Relaxed structures from a DFT study of Br at the coincidence interface of Mo(001) with TiN(001)

They can include metastable forms and reference structures, such as a clean host or a free molecule. Learned potentials proposed many of the starting structures, and made any amorphous part.

A periodic cell (1 Br and 127 Mo atoms), relaxed in r2SCAN:
128
Lattice="12.6031 0 0 0 12.6031 0 0 0 12.6031" pbc="T T T"
Mo 1.591 1.587 1.586
Mo 4.737 1.578 1.576
Mo 7.87 1.578 1.577
Mo 11.017 1.591 1.587
Mo 1.581 4.734 1.575
Mo 4.728 4.725 1.573
Mo 7.88 4.725 1.572
Mo 11.028 4.734 1.575
Mo 1.581 7.867 1.575
Mo 4.728 7.877 1.573
Mo 7.881 7.878 1.572
Mo 11.028 7.87 1.576
Mo 1.595 11.013 1.586
Mo 4.738 11.025 1.575
Mo 7.872 11.024 1.576
Mo 11.018 11.015 1.587
Mo 3.153 -0.001 3.149
Mo 9.454 0 3.148
Mo 3.147 3.145 3.142
Mo 9.46 3.146 3.143
Mo 0.002 3.151 3.148
Mo 6.304 3.152 3.15
Mo 3.154 6.301 3.149
Mo 9.455 6.301 3.149
Mo 0.003 9.452 3.147
Mo 3.148 9.457 3.142
Mo 6.304 9.451 3.148
Mo 9.461 9.458 3.142
Mo 0.003 0 3.2
Mo 6.304 0 3.151
Mo 0.003 6.302 3.151
Mo 6.304 6.302 3.151
Mo 1.581 1.578 4.732
Mo 4.727 1.574 4.723
Mo 7.881 1.574 4.723
Mo 11.027 1.578 4.732
Mo 1.577 4.725 4.723
Mo 4.729 4.727 4.725
Mo 7.877 4.728 4.725
Mo 11.03 4.725 4.722
Mo 1.578 7.878 4.723
Mo 4.73 7.875 4.725
Mo 7.879 7.876 4.724
Mo 11.031 7.878 4.722
Mo 1.582 11.024 4.732
Mo 4.728 11.027 4.722
Mo 7.881 11.029 4.723
Mo 11.028 11.024 4.732
Mo 3.156 -0.001 6.3
Mo 6.304 -0.001 6.299
Mo 9.453 0 6.298
Mo 0.003 3.153 6.3
Mo 3.154 3.151 6.299
Mo 6.304 3.153 6.3
Mo 9.454 3.151 6.299
Mo 0.003 6.3 6.299
Mo 3.157 6.301 6.299
Mo 6.304 6.301 6.299
Mo 9.452 6.301 6.299
Mo 0.003 9.448 6.298
Mo 6.305 9.448 6.298
Mo 3.155 9.451 6.298
Mo 9.454 9.451 6.299
Mo 0.003 12.602 6.299
Mo 1.581 1.577 7.866
Mo 4.728 1.573 7.875
Mo 7.881 1.574 7.876
Mo 11.027 1.578 7.866
Mo 1.577 4.724 7.876
Mo 4.729 4.726 7.874
Mo 7.878 4.726 7.873
Mo 11.031 4.724 7.875
Mo 1.579 7.876 7.876
Mo 4.732 7.874 7.873
Mo 7.879 7.874 7.873
Mo 11.032 7.877 7.875
Mo 1.581 11.023 7.866
Mo 4.728 11.027 7.875
Mo 7.881 11.027 7.875
Mo 11.027 11.023 7.866
Mo 6.305 -0.001 9.447
Mo 6.305 3.15 9.45
Mo 0.003 6.3 9.447
Mo 3.154 6.3 9.449
Mo 6.305 6.3 9.447
Mo 9.454 6.3 9.449
Mo 0.004 9.45 9.45
Mo 6.305 9.45 9.448
Mo 0.003 12.601 9.398
Mo 3.155 12.601 9.45
Mo 9.455 12.602 9.449
Mo 0.003 3.149 9.451
Mo 3.148 3.143 9.456
Mo 9.461 3.144 9.456
Mo 3.149 9.455 9.455
Mo 9.462 9.456 9.456
Mo 1.591 1.587 11.011
Mo 4.736 1.577 11.022
Mo 7.871 1.577 11.023
Mo 11.015 1.587 11.013
Mo 1.581 4.732 11.022
Mo 4.728 4.723 11.026
Mo 7.881 4.725 11.025
Mo 11.028 4.734 11.023
Mo 1.581 7.867 11.023
Mo 4.729 7.876 11.026
Mo 7.881 7.877 11.025
Mo 11.028 7.868 11.024
Mo 1.593 11.01 11.01
Mo 4.739 11.023 11.021
Mo 7.872 11.024 11.022
Mo 11.018 11.014 11.011
Br 0.001 0.002 12.6
Mo 9.404 0 12.599
Mo 3.152 3.15 12.601
Mo 0.001 3.199 12.601
Mo 6.303 3.152 12.601
Mo 9.454 3.151 12.6
Mo 0.003 6.301 12.6
Mo 3.157 6.3 12.601
Mo 6.304 6.3 12.6
Mo 9.452 6.302 12.6
Mo 0.005 9.404 12.6
Mo 6.306 9.448 12.6
Mo 3.155 9.45 12.601
Mo 9.456 9.452 12.6
Mo 3.204 12.601 12.602
Mo 6.304 12.602 12.6

A periodic cell (1 Br and 128 Mo atoms), relaxed in r2SCAN:
129
Lattice="12.6031 0 0 0 12.6031 0 0 0 12.6031" pbc="T T T"
Mo 9.442 0.003 0.002
Mo 12.461 0.019 0.002
Br 2.2 0.956 0.001
Mo 6.273 3.135 -0.001
Mo 9.426 3.153 0.002
Mo 12.548 3.201 0
Mo 3.124 3.29 0
Mo 3.143 6.309 -0.001
Mo 6.295 6.294 0
Mo 9.443 6.306 0.001
Mo 12.596 6.322 0.001
Mo 3.15 9.364 0
Mo 6.308 9.44 0
Mo 0.013 9.474 0.001
Mo 9.456 9.454 0.001
Mo 3.78 11.958 0
Mo 6.384 12.6 -0.001
Mo 4.731 1.571 1.606
Mo 7.872 1.582 1.579
Mo 10.993 1.603 1.594
Mo 4.719 4.737 1.58
Mo 7.858 4.727 1.575
Mo 10.999 4.75 1.572
Mo 1.542 4.757 1.593
Mo 1.564 7.877 1.581
Mo 4.735 7.851 1.59
Mo 7.877 7.872 1.569
Mo 11.023 7.89 1.574
Mo 1.577 11.019 1.608
Mo 7.898 11.014 1.588
Mo 11.014 11.031 1.581
Mo 4.864 10.886 1.826
Mo 1.424 1.722 2.006
Mo 6.28 3.142 3.147
Mo 9.442 6.307 3.147
Mo 0.002 9.469 3.148
Mo 6.338 0.009 3.187
Mo 9.445 0.002 3.155
Mo 3.164 3.2 3.204
Mo 9.417 3.163 3.156
Mo 12.51 3.239 3.232
Mo 3.144 6.304 3.155
Mo 6.3 6.285 3.156
Mo 12.585 6.332 3.156
Mo 3.137 9.412 3.187
Mo 6.351 9.399 3.206
Mo 9.464 9.449 3.157
Mo 3.183 12.566 3.182
Mo 12.55 12.586 3.207
Mo 4.719 1.573 4.74
Mo 7.866 1.583 4.73
Mo 10.998 1.587 4.745
Mo 4.725 4.733 4.73
Mo 7.86 4.728 4.727
Mo 1.56 4.752 4.743
Mo 10.991 4.759 4.736
Mo 1.563 7.883 4.731
Mo 4.723 7.865 4.738
Mo 7.884 7.866 4.729
Mo 11.023 7.887 4.726
Mo 1.573 11.03 4.74
Mo 7.883 11.026 4.739
Mo 11.016 11.025 4.731
Mo 1.563 1.583 4.797
Mo 4.731 11.018 4.773
Mo 6.304 0.002 6.301
Mo 9.439 0.003 6.303
Mo 3.148 3.164 6.301
Mo 6.289 3.151 6.302
Mo 9.423 3.157 6.303
Mo 12.573 3.175 6.303
Mo 3.142 6.308 6.301
Mo 6.294 6.293 6.302
Mo 9.444 6.304 6.302
Mo 12.593 6.323 6.302
Mo 3.143 9.444 6.302
Mo 6.305 9.443 6.301
Mo 9.456 9.454 6.302
Mo 12.596 9.459 6.302
Mo 3.15 12.598 6.302
Mo 12.583 12.602 6.303
Mo 1.563 1.582 7.806
Mo 4.731 11.018 7.831
Mo 4.718 1.573 7.863
Mo 7.867 1.583 7.874
Mo 10.999 1.585 7.86
Mo 4.724 4.732 7.873
Mo 7.86 4.727 7.879
Mo 1.56 4.751 7.861
Mo 10.99 4.757 7.87
Mo 1.563 7.881 7.874
Mo 4.722 7.864 7.866
Mo 7.883 7.865 7.876
Mo 11.022 7.887 7.878
Mo 1.572 11.029 7.863
Mo 7.884 11.025 7.864
Mo 11.016 11.024 7.874
Mo 6.337 0.008 9.416
Mo 9.445 0.002 9.449
Mo 3.162 3.198 9.399
Mo 9.416 3.162 9.45
Mo 12.508 3.238 9.371
Mo 3.143 6.303 9.448
Mo 6.299 6.285 9.447
Mo 12.584 6.331 9.45
Mo 3.136 9.412 9.417
Mo 6.35 9.399 9.395
Mo 9.463 9.449 9.448
Mo 3.182 12.564 9.421
Mo 12.549 12.586 9.399
Mo 6.279 3.142 9.456
Mo 9.441 6.306 9.457
Mo 0.002 9.468 9.458
Mo 1.422 1.721 10.599
Mo 4.863 10.885 10.777
Mo 4.73 1.568 10.996
Mo 7.871 1.581 11.024
Mo 10.992 1.604 11.011
Mo 4.718 4.735 11.023
Mo 7.858 4.726 11.031
Mo 10.999 4.75 11.033
Mo 1.541 4.756 11.01
Mo 1.562 7.876 11.024
Mo 4.733 7.851 11.015
Mo 7.876 7.871 11.034
Mo 11.022 7.889 11.029
Mo 1.575 11.016 10.995
Mo 7.898 11.015 11.014
Mo 11.014 11.029 11.024

A periodic cell (1 Br, 73 Mo, 36 N and 36 Ti atoms), relaxed in r2SCAN with the first 26 atoms held:
146
Lattice="6.3013 6.3013 0 -6.3013 6.3013 0 -0.3913 -0.3913 23.6406" pbc="T T T"
Ti 0.128 2.231 19.224
N -2.032 6.373 19.151
Ti 2.118 4.221 19.257
N -4.114 4.291 19.339
Ti 0.077 6.375 19.267
Ti -2.03 8.482 19.267
Ti 2.101 8.51 19.252
Ti 0.106 10.506 19.252
Ti -2.035 4.213 19.351
N 0.045 4.298 19.352
N 4.235 4.281 19.358
N 2.178 6.338 19.358
Ti -4.191 6.37 19.351
Ti 4.269 6.372 19.354
N 0.043 8.448 19.354
N -4.107 8.45 19.352
N 0.029 0.049 19.465
N -2.054 2.132 19.465
Mo -3.588 4.816 21.495
Mo -0.289 4.812 21.5
Mo 2.977 5.08 21.509
Mo -3.592 8.115 21.5
Mo -0.277 8.128 21.508
Mo -0.518 1.585 21.584
Mo 3.044 7.966 21.555
Mo -0.438 11.449 21.555
Mo 0.067 2.17 0.99
Mo -3.09 5.317 0.978
Mo 0.053 5.318 0.967
Mo 3.193 5.297 0.978
Mo -3.086 8.459 0.969
Mo 0.047 8.453 0.975
Mo 3.191 8.468 0.989
Mo 0.063 11.596 0.989
Mo -1.522 3.742 2.523
Mo 1.631 3.735 2.515
Mo -4.665 6.883 2.523
Mo -1.521 6.884 2.495
Mo 1.623 6.881 2.514
Mo -1.524 10.029 2.514
Mo 1.63 10.035 2.522
Mo 4.778 6.882 2.57
Mo 0.055 2.161 4.115
Mo -3.096 5.31 4.144
Mo 0.054 5.32 4.116
Mo 3.202 5.307 4.144
Mo -3.088 8.46 4.117
Mo 0.053 8.459 4.144
Mo 3.195 8.461 4.125
Mo 0.055 11.601 4.125
Mo -1.528 3.74 5.67
Mo 1.636 3.741 5.667
Mo -4.668 6.878 5.669
Mo -1.52 6.887 5.668
Mo 1.629 6.886 5.672
Mo 4.771 6.876 5.684
Mo -1.52 10.034 5.673
Mo 1.626 10.032 5.675
Mo 0.054 2.159 7.194
Mo 0.051 8.458 7.25
Mo -3.096 5.312 7.32
Mo 0.054 5.34 7.265
Mo 3.204 5.307 7.316
Mo -3.067 8.461 7.266
Mo 3.175 8.461 7.264
Mo 0.054 11.581 7.264
Mo -1.414 3.629 8.733
Mo 1.527 3.632 8.732
Mo -4.779 6.99 8.732
Mo 4.882 6.989 8.736
Mo -1.584 6.824 8.823
Mo 1.691 6.816 8.821
Mo -1.584 10.093 8.826
Mo 1.695 10.103 8.818
Mo 0.059 5.55 10.545
Mo -2.862 8.461 10.538
Br 0.084 8.467 10.461
Mo 2.965 8.46 10.548
Mo 0.055 11.375 10.541
Mo 0.053 2.158 10.554
Mo -2.185 4.395 11.007
Mo 2.292 4.398 11.01
Mo -4.011 6.22 11.008
Mo 4.121 6.223 11.016
N 0.058 6.357 12.781
N -2.047 8.461 12.776
N 2.165 8.459 12.801
N 0.056 10.567 12.802
N 0.055 2.157 12.885
Ti 0.055 0.107 12.966
Ti -1.995 2.159 12.965
Ti 2.106 2.162 12.97
Ti -4.207 4.196 12.999
Ti 0.058 4.208 12.969
N -2.046 4.261 13.023
N 2.16 4.262 13.031
N -4.143 6.359 13.023
Ti -1.979 6.425 12.983
Ti 2.096 6.421 12.995
N 4.257 6.359 13.038
Ti -1.982 10.499 12.992
Ti 0.058 8.462 13.065
Ti -2.045 4.258 15.044
Ti -4.146 6.358 15.044
N -2.046 6.359 15.043
Ti 0.061 6.355 15.045
Ti -2.047 8.466 15.043
N 0.057 0.057 15.085
N -2.046 2.16 15.084
Ti 0.055 2.158 15.121
N -4.141 4.263 15.074
N 0.056 4.262 15.071
Ti 2.159 4.262 15.064
N 4.258 4.264 15.074
N 2.161 6.361 15.075
Ti 4.259 6.36 15.064
N -4.141 8.459 15.071
N 0.058 8.462 15.08
Ti 2.164 8.461 15.068
Ti 0.056 10.568 15.067
Ti 0.045 8.449 17.136
N 0.058 2.161 17.186
N -2.043 4.249 17.207
Ti -4.121 4.283 17.194
Ti 0.039 4.279 17.199
N 2.158 4.262 17.185
Ti 4.256 4.293 17.215
N -4.156 6.361 17.207
Ti -2.055 6.35 17.192
N 0.065 6.36 17.183
Ti 2.19 6.359 17.214
N 4.264 6.367 17.227
Ti -4.126 8.443 17.199
N -2.044 8.471 17.182
N 2.162 8.463 17.186
N 0.058 10.566 17.186
Ti 0.04 0.061 17.252
Ti -2.043 2.142 17.252
Mo -1.914 6.492 22.937
Mo 1.239 3.343 22.987
Mo -1.911 3.367 23.024
Mo -5.04 6.494 23.024
Mo 1.22 6.496 22.981
Mo -1.908 9.626 22.982
Mo 1.23 9.634 22.992
Mo 4.382 6.487 23.172

A periodic cell (1 Br, 73 Mo, 36 N and 36 Ti atoms), relaxed in r2SCAN with the first 26 atoms held:
146
Lattice="6.3013 6.3013 0 -6.3013 6.3013 0 -0.3913 -0.3913 23.6406" pbc="T T T"
Ti 0.128 2.231 19.224
N -2.032 6.373 19.151
Ti 2.118 4.221 19.257
N -4.114 4.291 19.339
Ti 0.077 6.375 19.267
Ti -2.03 8.482 19.267
Ti 2.101 8.51 19.252
Ti 0.106 10.506 19.252
Ti -2.035 4.213 19.351
N 0.045 4.298 19.352
N 4.235 4.281 19.358
N 2.178 6.338 19.358
Ti -4.191 6.37 19.351
Ti 4.269 6.372 19.354
N 0.043 8.448 19.354
N -4.107 8.45 19.352
N 0.029 0.049 19.465
N -2.054 2.132 19.465
Mo -3.588 4.816 21.495
Mo -0.289 4.812 21.5
Mo 2.977 5.08 21.509
Mo -3.592 8.115 21.5
Mo -0.277 8.128 21.508
Mo -0.518 1.585 21.584
Mo 3.044 7.966 21.555
Mo -0.438 11.449 21.555
Mo 0.068 2.171 0.975
Mo -3.088 5.318 0.964
Mo 0.054 5.322 0.96
Mo 3.193 5.296 0.965
Mo -3.081 8.459 0.961
Mo 0.048 8.452 0.96
Mo 3.19 8.469 0.982
Mo 0.065 11.594 0.982
Mo -1.522 3.744 2.506
Mo 1.635 3.738 2.497
Mo -4.662 6.882 2.506
Mo -1.517 6.887 2.488
Mo 1.623 6.885 2.506
Mo -1.519 10.027 2.506
Mo 1.629 10.034 2.515
Mo 4.778 6.882 2.553
Mo 0.057 2.161 4.083
Mo -3.094 5.31 4.111
Mo 0.056 5.319 4.107
Mo 3.205 5.307 4.111
Mo -3.086 8.46 4.107
Mo 0.055 8.459 4.119
Mo 3.196 8.461 4.116
Mo 0.056 11.601 4.115
Mo -1.534 3.748 5.631
Mo 1.646 3.749 5.626
Mo -4.657 6.87 5.63
Mo 4.765 6.869 5.646
Mo -1.52 6.884 5.67
Mo 1.634 6.884 5.671
Mo -1.519 10.037 5.671
Mo 1.631 10.035 5.676
Mo 0.058 2.161 7.067
Mo 3.208 5.308 7.247
Mo 0.054 8.458 7.24
Mo -3.093 5.311 7.252
Mo 0.058 5.338 7.258
Mo -3.064 8.461 7.257
Mo 3.18 8.46 7.259
Mo 0.057 11.584 7.259
Mo -1.401 3.623 8.698
Mo 1.522 3.622 8.695
Mo -4.779 7.001 8.695
Mo 4.899 7 8.701
Mo -1.606 6.798 8.829
Mo 1.721 6.798 8.821
Mo -1.606 10.126 8.822
Mo 1.721 10.123 8.826
Mo 0.059 8.46 10.055
Br 0.062 2.162 10.229
Mo 0.068 5.849 10.694
Mo -2.559 8.473 10.691
Mo 2.671 8.456 10.693
Mo 0.053 11.076 10.695
Mo -2.221 4.433 10.976
Mo 2.329 4.434 10.982
Mo -3.973 6.185 10.976
Mo 4.088 6.188 10.987
Ti 0.061 8.465 12.671
N 0.059 6.348 12.869
N -2.057 8.464 12.868
N 2.174 8.46 12.884
N 0.056 10.578 12.885
Ti 0.057 0.12 13.015
Ti -1.983 2.161 13.017
N 0.053 2.157 13.049
Ti 2.096 2.162 13.018
Ti -4.201 4.203 13.025
Ti 0.058 4.2 13.017
N -2.044 4.263 12.997
N 2.16 4.263 13.009
N -4.142 6.361 12.998
Ti -1.984 6.42 13.011
Ti 2.103 6.419 13.027
N 4.257 6.36 13.012
Ti -1.986 10.508 13.027
Ti -2.036 4.252 15.049
Ti -4.153 6.367 15.05
N -2.047 6.359 15.049
N 0.059 8.464 15.03
N -2.055 2.161 15.1
N -4.139 4.265 15.078
N 0.056 4.274 15.087
Ti 2.149 4.253 15.069
N 4.257 4.266 15.08
N -6.244 6.35 15.101
Ti 0.06 6.387 15.053
N 2.163 6.361 15.08
Ti 4.268 6.37 15.071
N -4.13 8.46 15.086
Ti -2.017 8.465 15.052
Ti 2.133 8.465 15.079
Ti 0.059 10.538 15.078
Ti 0.058 2.162 15.17
Ti 0.041 0.053 17.249
Ti -2.051 2.144 17.249
N 0.056 2.16 17.219
Ti -4.124 4.281 17.186
N -2.045 4.25 17.213
Ti 0.038 4.287 17.2
N 2.159 4.263 17.191
Ti 4.259 4.29 17.205
N -4.155 6.36 17.214
Ti -2.052 6.353 17.188
N 0.065 6.366 17.185
Ti 2.185 6.362 17.204
N 4.261 6.366 17.232
Ti -4.119 8.443 17.199
N -2.039 8.471 17.184
Ti 0.045 8.45 17.207
N 2.158 8.463 17.188
N 0.059 10.563 17.188
Mo -1.913 6.492 22.936
Mo 1.241 3.345 22.979
Mo -1.91 3.368 23.017
Mo -5.038 6.496 23.016
Mo 1.222 6.498 22.977
Mo -1.907 9.628 22.978
Mo 1.231 9.636 22.989
Mo 4.384 6.488 23.167

A periodic cell (1 Br, 73 Mo, 36 N and 36 Ti atoms), relaxed in r2SCAN with the first 26 atoms held:
146
Lattice="6.3013 6.3013 0 -6.3013 6.3013 0 -0.3913 -0.3913 23.6406" pbc="T T T"
Ti 0.128 2.231 19.224
N -2.032 6.373 19.151
Ti 2.118 4.221 19.257
N -4.114 4.291 19.339
Ti 0.077 6.375 19.267
Ti -2.03 8.482 19.267
Ti 2.101 8.51 19.252
Ti 0.106 10.506 19.252
Ti -2.035 4.213 19.351
N 0.045 4.298 19.352
N 4.235 4.281 19.358
N 2.178 6.338 19.358
Ti -4.191 6.37 19.351
Ti 4.269 6.372 19.354
N 0.043 8.448 19.354
N -4.107 8.45 19.352
N 0.029 0.049 19.465
N -2.054 2.132 19.465
Mo -3.588 4.816 21.495
Mo -0.289 4.812 21.5
Mo 2.977 5.08 21.509
Mo -3.592 8.115 21.5
Mo -0.277 8.128 21.508
Mo -0.518 1.585 21.584
Mo 3.044 7.966 21.555
Mo -0.438 11.449 21.555
Mo 0.068 2.15 0.981
Mo -3.09 5.297 0.966
Mo 0.054 5.303 0.964
Mo 3.195 5.275 0.967
Mo -3.081 8.438 0.965
Mo 0.047 8.432 0.962
Mo 3.188 8.448 0.986
Mo 0.064 11.574 0.984
Mo -1.523 3.714 2.509
Mo 1.633 3.707 2.502
Mo -4.664 6.854 2.514
Mo -1.519 6.859 2.495
Mo 1.624 6.856 2.51
Mo -1.522 10 2.516
Mo 1.628 10.007 2.524
Mo 4.781 6.854 2.562
Mo 0.056 2.124 4.093
Mo -3.097 5.275 4.109
Mo 0.055 5.279 4.111
Mo 3.205 5.272 4.11
Mo -3.089 8.426 4.12
Mo 0.053 8.423 4.118
Mo 3.197 8.427 4.128
Mo 0.055 11.565 4.12
Mo -1.531 3.697 5.632
Mo 1.642 3.697 5.63
Mo -4.668 6.831 5.647
Mo -1.523 6.843 5.661
Mo 1.632 6.842 5.662
Mo 4.773 6.83 5.663
Mo -1.52 9.997 5.689
Mo 1.63 9.994 5.69
Mo 0.055 2.091 7.154
Mo 0.054 5.288 7.192
Mo 0.053 8.408 7.237
Mo -3.096 5.268 7.253
Mo 3.206 5.265 7.251
Mo -3.049 8.406 7.287
Mo 3.158 8.405 7.285
Mo 0.055 11.519 7.265
Mo -1.428 3.523 8.683
Mo 1.535 3.527 8.684
Mo -4.784 6.946 8.733
Mo 4.897 6.947 8.739
Mo -1.629 6.723 8.808
Mo 1.743 6.719 8.802
Mo -1.585 10.06 8.882
Mo 1.695 10.06 8.879
Mo 0.059 8.376 9.992
Br 0.057 5.123 10.307
Mo 0.051 1.909 10.564
Mo 0.057 11.188 10.639
Mo -2.671 8.469 10.704
Mo 2.765 8.467 10.724
Mo -2.273 4.347 10.989
Mo 2.388 4.357 10.991
Mo -4.01 6.225 11.013
Mo 4.122 6.233 11.021
Ti 0.062 8.496 12.681
N 0.056 2.172 12.882
Ti 0.062 4.293 12.945
N -2.06 8.474 12.855
N 2.178 8.474 12.873
N 0.057 10.591 12.855
Ti 0.057 0.108 12.982
Ti -1.973 2.174 12.993
Ti 2.089 2.176 12.995
Ti -4.188 4.216 13.009
N -2.034 4.289 13.018
N 2.152 4.289 13.025
N -4.143 6.37 13.034
Ti -1.961 6.432 13.024
N 0.06 6.406 12.981
Ti 2.083 6.43 13.037
N 4.261 6.37 13.047
Ti -1.999 10.518 13.005
Ti -2.023 8.479 15.047
N 0.06 8.484 15.039
N 0.058 0.065 15.095
N -2.05 2.174 15.09
Ti 0.059 2.175 15.112
N 2.169 2.172 15.076
N -4.135 4.274 15.079
Ti -2.032 4.272 15.052
N 0.057 4.28 15.061
Ti 2.15 4.274 15.07
N 4.254 4.275 15.079
Ti -4.152 6.371 15.058
N -2.046 6.377 15.055
Ti 0.062 6.406 15.108
N 2.164 6.379 15.085
Ti 4.268 6.374 15.077
Ti 2.14 8.479 15.069
Ti 0.058 10.556 15.084
Ti -2.043 2.15 17.243
N 0.057 2.166 17.189
Ti -4.124 4.286 17.191
N -2.043 4.255 17.206
Ti 0.039 4.282 17.209
N 2.159 4.268 17.184
Ti 4.259 4.296 17.207
N -4.155 6.367 17.212
Ti -2.048 6.36 17.191
N 0.066 6.372 17.206
Ti 2.185 6.369 17.207
N 4.263 6.373 17.232
Ti -4.126 8.451 17.194
N -2.042 8.478 17.186
Ti 0.046 8.462 17.206
N 2.161 8.471 17.188
N 0.059 10.572 17.187
Ti 0.041 0.064 17.251
Mo -1.913 6.481 22.938
Mo 1.24 3.334 22.98
Mo -1.909 3.359 23.019
Mo -5.038 6.486 23.019
Mo 1.221 6.487 22.978
Mo -1.907 9.616 22.982
Mo 1.233 9.625 22.991
Mo 4.382 6.476 23.169

A periodic cell (1 Br, 73 Mo, 36 N and 36 Ti atoms), relaxed in r2SCAN with the first 26 atoms held:
146
Lattice="6.3013 6.3013 0 -6.3013 6.3013 0 -0.3913 -0.3913 23.6406" pbc="T T T"
Ti 0.128 2.231 19.224
N -2.032 6.373 19.151
Ti 2.118 4.221 19.257
N -4.114 4.291 19.339
Ti 0.077 6.375 19.267
Ti -2.03 8.482 19.267
Ti 2.101 8.51 19.252
Ti 0.106 10.506 19.252
Ti -2.035 4.213 19.351
N 0.045 4.298 19.352
N 4.235 4.281 19.358
N 2.178 6.338 19.358
Ti -4.191 6.37 19.351
Ti 4.269 6.372 19.354
N 0.043 8.448 19.354
N -4.107 8.45 19.352
N 0.029 0.049 19.465
N -2.054 2.132 19.465
Mo -3.588 4.816 21.495
Mo -0.289 4.812 21.5
Mo 2.977 5.08 21.509
Mo -3.592 8.115 21.5
Mo -0.277 8.128 21.508
Mo -0.518 1.585 21.584
Mo 3.044 7.966 21.555
Mo -0.438 11.449 21.555
Mo 0.091 2.171 0.979
Mo -3.066 5.32 0.966
Mo 0.075 5.322 0.965
Mo 3.215 5.295 0.969
Mo -3.059 8.458 0.965
Mo 0.069 8.453 0.964
Mo 3.21 8.47 0.986
Mo 0.086 11.595 0.987
Mo -1.49 3.745 2.51
Mo 1.663 3.734 2.506
Mo -4.633 6.884 2.514
Mo -1.49 6.887 2.499
Mo 1.652 6.883 2.511
Mo -1.491 10.029 2.517
Mo 1.659 10.035 2.521
Mo 4.811 6.883 2.558
Mo 0.095 2.161 4.093
Mo -3.058 5.312 4.11
Mo 0.09 5.318 4.121
Mo 3.24 5.307 4.11
Mo -3.05 8.461 4.112
Mo 0.091 8.46 4.12
Mo 3.236 8.462 4.12
Mo 0.091 11.603 4.129
Mo -1.48 3.748 5.633
Mo 1.685 3.74 5.646
Mo -4.619 6.88 5.647
Mo 4.819 6.872 5.65
Mo -1.479 6.885 5.686
Mo 1.676 6.883 5.663
Mo -1.48 10.038 5.689
Mo 1.673 10.037 5.666
Mo 0.125 2.162 7.155
Mo 3.248 5.307 7.25
Mo 0.104 8.46 7.241
Mo 3.229 8.461 7.19
Mo -3.05 5.314 7.253
Mo 0.111 5.357 7.288
Mo -3.002 8.461 7.265
Mo 0.111 11.566 7.286
Mo -1.308 3.639 8.687
Mo 1.572 3.621 8.736
Mo -4.729 7.001 8.734
Mo 4.996 6.981 8.691
Mo 1.798 6.771 8.803
Mo 1.803 10.156 8.804
Mo -1.541 6.824 8.886
Mo -1.545 10.102 8.885
Mo 0.154 8.463 9.988
Br 3.386 8.459 10.306
Mo 0.302 2.159 10.566
Mo -2.674 8.466 10.637
Mo 0.058 5.746 10.715
Mo 0.052 11.181 10.714
Mo 2.29 4.401 11.015
Mo -2.135 4.481 10.99
Mo 4.17 6.138 10.999
Mo -4.014 6.22 11.013
Ti 0.027 8.464 12.679
N -2.071 8.463 12.836
Ti -2.075 2.161 12.939
N 0.042 2.159 12.885
N 0.047 6.343 12.856
N 0.044 10.582 12.871
Ti 0.044 0.13 12.995
Ti 2.109 2.163 12.985
Ti -4.213 4.183 13.035
Ti 0.047 4.191 12.996
N -2.07 4.254 13.018
N 2.151 4.263 13.043
N -4.151 6.362 13.034
Ti -1.996 6.407 12.997
Ti 2.091 6.441 13.035
N 4.233 6.371 13.032
N 2.119 8.46 12.996
Ti -1.998 10.521 13.007
N -2.055 6.354 15.05
Ti 0.046 6.381 15.046
N 0.039 8.464 15.039
N 0.045 0.053 15.091
N -2.062 2.161 15.073
Ti 0.045 2.163 15.111
N 2.156 2.16 15.081
Ti -2.057 4.249 15.051
N -4.157 4.265 15.084
N 0.043 4.271 15.078
Ti 2.146 4.253 15.075
N 4.249 4.271 15.08
Ti -4.157 6.367 15.058
N 2.145 6.362 15.085
Ti 4.248 6.373 15.072
Ti -2.035 8.466 15.058
Ti 2.114 8.465 15.127
Ti 0.043 10.544 15.07
Ti 0.032 0.06 17.242
N 0.05 2.161 17.19
N -2.05 4.249 17.206
Ti -4.131 4.282 17.19
Ti 0.03 4.279 17.194
N 2.152 4.263 17.19
Ti 4.253 4.29 17.208
N -4.161 6.361 17.213
Ti -2.057 6.356 17.191
N 0.058 6.364 17.185
Ti 2.18 6.363 17.207
N 4.257 6.368 17.226
Ti -4.13 8.442 17.202
N -2.049 8.471 17.184
Ti 0.033 8.45 17.205
N 2.153 8.464 17.209
N 0.052 10.565 17.188
Ti -2.045 2.143 17.262
Mo -1.901 6.493 22.939
Mo 1.253 3.347 22.983
Mo -1.898 3.368 23.018
Mo -5.028 6.497 23.019
Mo 1.23 6.499 22.981
Mo -1.895 9.628 22.983
Mo 1.243 9.636 22.992
Mo 4.392 6.486 23.168
